Compound, System, Method, Remark, Result
"2H-WS2:Br (P63/mmc, [Br] = 5.7×10²⁰ cm⁻³, 1.56% of S sites)", "bulk layered crystal, periodic array of neutral dopants, at the undoped r2SCAN+rVV10 lattice, no spin-orbit coupling", LAK on r2SCAN+rVV10 geometries, not checked against measurements; its carriers are neither clearly free nor bound, energy of the conduction valley at 0.25 of the way from K to H relative to the band edge (undoped host) 0.163 eV
ZnF2(110) with a single ZnF2 unit added, "reaction Zn(hfac)* + F* → ZnF(hfac)(g) at the added Zn atom (originally bonded to 5 F), 1.65 nm² cell", RPBE//r2SCAN+rVV10, not checked against measurements, ΔE_des of the etch product 0.48 eV
HCO adsorbed on the Co/Si-terminated CoSi(100) surface, -, rev-vdW-DF2, "some starts fell apart, so it may be short-lived", shortest C–Co bond length between adsorbate and surface 1.81 angstrom; shortest C–Si bond length between adsorbate and surface 2.37 angstrom; shortest O–Si bond length between adsorbate and surface 1.81 angstrom; r(C–H) within the adsorbate 1.11 angstrom; r(C–O) within the adsorbate 1.31 angstrom
CCO(ads) → CO(ads) + C(ads) on Ir(111), -, optB88-vdW//rev-vdW-DF2, the same calculation in rev-vdW-DF2 missed its lab check, "E_TS − E_IS, with the adsorbed reactant as initial state 0.54 eV"
"I atom transfer from adsorbed MoI3 to the Si-terminated Mo3Si(110) surface, leaving MoI2*", -, optB88-vdW//rev-vdW-DF2, this method puts whole depositions too far uphill, "surface reaction energy ΔE, each adsorbate in its own cell 0.12 eV"
bare (110) face of tungsten, "dichlorobis(cyclopentadienyl)hafnium adsorbed on a full inhibitor layer of aniline (bound by aniline → C6H6N* + ½ H2; 2.0 per nm²), less one molecule per cell,, 1.48 nm² cell", transition-state theory on optB88-vdW//r2SCAN+rVV10, not checked against measurements; with estimated vibrations, "Arrhenius activation energy E_a,des for desorption of the intact molecule, T = 250 °C 1.45 eV; common logarithm of k_des in s⁻¹ for the molecularly adsorbed species leaving intact at 150 °C 1.5; common logarithm of k_des in s⁻¹ for the molecularly adsorbed species leaving intact at 250 °C 4.8; common logarithm of k_des in s⁻¹ for the molecularly adsorbed species leaving intact at 350 °C 7.0"
titanium at the coincidence-lattice interface of copper (111) with the nitrogen-terminated (111) face of TiN, "one solute atom per 0.66 nm², matched at 4:3 surface cells, rotated by 30°, TiN strained by -2.4% and -2.4%", r²SCAN, "not checked against measurements; an idealized interface, with no sites tried inside the TiN; the two sides sheared, so it depends on the coverage", "surface segregation energy E_seg^surf relative to substitution in bulk Cu, solute on the TiN fracture surface (negative if bound) -4.16 eV"
neutral He atom interacting with a neutral Tc atom in vacuum, "lowest electronic state found, relative to the separate atoms", scalar-relativistic r2SCAN, not checked against measurements, interaction energy at a separation of 0.3 Å 777.1 eV; interaction energy at a separation of 0.35 Å 550.1 eV; interaction energy at a separation of 0.4 Å 394.2 eV; interaction energy at a separation of 0.45 Å 285.7 eV; interaction energy at a separation of 0.5 Å 209.8 eV
Si-alloyed polar Pca2₁ HfO2 with Si on 3.12% of cation sites, "stress-free, one quasi-random Hf31SiO64 cell", GGA-PBEsol, not checked against measurements, bulk modulus (Voigt–Reuss–Hill average) 204 GPa; VRH shear modulus 103 GPa
amorphous-phase In2O3, "O atom (bonded to 4 In; 3.69 Å from the defect) at an O vacancy holding two H (charge +2; as one H on metal and a hydroxyl; the missing O was bonded to 4 In; nearest metals In at 1.9 Å, In at 2.2 Å, In at 2.3 Å, In at 2.5 Å and In at 3.7 Å)", HSE06 on r2SCAN geometries, such values missed their lab check; a learned potential made the glass, NQCC C_Q for ¹⁷O 2.54 MHz
an isolated pair of neutral C and In atoms, "lowest electronic state found, relative to the separate atoms", scalar-relativistic MP2, not checked against measurements, interaction energy at a separation of 0.15 Å 9679.5 eV; interaction energy at a separation of 0.2 Å 5681.0 eV; interaction energy at a separation of 0.25 Å 3555.9 eV; interaction energy at a separation of 0.3 Å 2329.0 eV; interaction energy at a separation of 0.35 Å 1597.1 eV; interaction energy at a separation of 0.4 Å 1142.8 eV
the gas-phase dissociative electron attachment e⁻ + C5Me5H → C10H15⁻ (SMILES [CH2]C1=C(C)C(C)C(C)=C1C) + H, parent molecule: pentamethylcyclopentadiene, r2SCAN-D4//ωB97X-D3(BJ), not checked against measurements, 0 K thermochemical limit for the reaction 2.98 eV